Calculated properties

With r²SCAN+rVV10, we obtain for Fm-3m Ag(110) on F-43m AlAs(110) a shortest distance across of 2.56 Å and an interface dipole of -0.511 eV.
With r²SCAN+rVV10, we obtain for Si$_3$N$_4$ (10$\bar{1}$0) (P31c) with a Sc$_3$InN (110) (Pm$\bar{3}$m) overlayer a shortest distance across of 1.99 Å and an interface dipole of -1.17 eV.
With r²SCAN+rVV10, we obtain for NaF (100) (Fm$\bar{3}$m) with a TiTe$_2$ (0001) (P$\bar{3}$m1) overlayer a shortest distance across of 3.29 Å and an interface dipole of 0.410 eV.
With r²SCAN+rVV10, we obtain for Pm-3m YbIn(110) on Fm-3m ZrO2(110) a shortest distance across of 2.26 Å and an interface dipole of 1.02 eV.
Calculations on RaF$_2$ (111) (Fm$\bar{3}$m) with a Cu (111) (Fm$\bar{3}$m) overlayer with r²SCAN+rVV10 yield a shortest distance across of 2.22 Å and an interface dipole of 1.70 eV.
Calculations on Fd-3m SrPd2(110) on Fd-3m MgAl2O4(110) with r²SCAN+rVV10 yield a shortest distance across of 2.34 Å and an interface dipole of -0.461 eV.
With r²SCAN+rVV10, we obtain for Pm-3m BaMoO3(111) on Pna21 MgGeN2(010) a shortest distance across of 1.82 Å and an interface dipole of -0.0336 eV.
With r²SCAN+rVV10, we obtain for CaGeN$_2$ (001) (I$\bar{4}$2d) with an YMg (100) (Pm$\bar{3}$m) overlayer a shortest distance across of 2.21 Å and an interface dipole of 0.301 eV.
Calculations on Fm-3m TiN(100) on P63/m Ba4Ta2O9(0001) with r²SCAN+rVV10 yield a shortest distance across of 2.83 Å and an interface dipole of 0.453 eV.
Calculations on MoSe$_2$ (0001) (P6$_3$/mmc) with a PtTe$_2$ (0001) (P$\bar{3}$m1) overlayer with r²SCAN+rVV10 yield a shortest distance across of 3.58 Å and an interface dipole of -0.0642 eV.
With r²SCAN+rVV10, we obtain for Sb$_2$Se$_3$ (100) (Pnma) with a MoP (10$\bar{1}$0) (P$\bar{6}$m2) overlayer a shortest distance across of 2.33 Å and an interface dipole of 0.972 eV.
With r²SCAN+rVV10, we obtain for Fm-3m TiN(100) on Cmc21 Rb2S3(010) a shortest distance across of 2.32 Å and an interface dipole of -0.430 eV.